Calculated properties

PBE+U predicts that Eu3ZrBi3Sb2 (P63/mcm) has a cell volume per atom of 30.6 Å^3/atom.

LDA predicts that Se5Te (C2) (+1.5% biaxial strain in the (010) plane) has a cell volume per atom of 25.0 Å^3/atom.

PBE predicts that orthorhombic HfZr2NbO8 (Pmm2, No. 25) ((001)-plane biaxial strain: +1.2%) has a strain energy Es of 5.181 meV atom⁻¹ and an average in-plane normal stress (+ tensile, − compressive) of 6.358 GPa.

PET-OMat-S (machine-learned potential) gives marcasite FeTe2 (Pnnm, No. 58) (remark: without LO-TO splitting) a highest-frequency Γ mode without LO–TO splitting of 257 1/cm.

WC gives alpha-WSi2 a density of states N(E) averaged over approximately EF ± 0.2 eV of 0.086 states/eV per atom.

PBEsol gives orthorhombic Co3NiIn2 (Amm2, No. 38) a density ρ of 9.598 g/cm3, an avg. NN distance rNN of 2.516 Å, a unit-cell parameter a of 3.904 Å, a unit-cell edge length b of 3.457 Å, a lattice constant c of 11.92 Å and a mean distance d_avg of the 14 nearest atoms from the In site of 2.818 Å.

optB88-vdW predicts that orthorhombic CoCuGeSi (Pmc21, No. 26) (under uniaxial strain of +2.4% in the [010] direction) has a density of states N(E) averaged over approximately EF ± 0.2 eV of 0.347 states/eV per atom.

r2SCAN gives monoclinic Zr4GeSb7 (Pm, No. 6) (ε_biax = +1.6% in the (001) plane, all other strains zero) a density of states N(E) averaged over approximately EF ± 0.4 eV of 0.287 states/eV per atom and an average in-plane normal stress (+ tensile, − compressive) of 3.329 GPa.

r2SCAN gives BaCaSn2O6 (P4/mmm) (remark: doubtful: it includes the strain energy of another functional's geometry) a heat of formation of -2.41 eV per atom.

PBEsol gives tetragonal AgCuIn4 (I422, No. 97) a heat of formation of -0.02 eV per atom.

GW (G0W0 from PBE) gives trigonal InScNP (P3m1, No. 156) a calculated energy band gap of 1.69 eV.

PBEsol gives rhombohedral ZnSiN2 (R3m, No. 160) ((0001)-plane biaxial strain: -1.2%) a strain component in the direction normal to (0001) of 0.627 %.